Within r²SCAN, TiNbAlC (P-6m2) is found to have a room-temperature resistivity of 23.0 micro-ohm cm. When TiNbAlC (P63/mmc) is measured, the resistivity is 78 μΩ cm (300 K).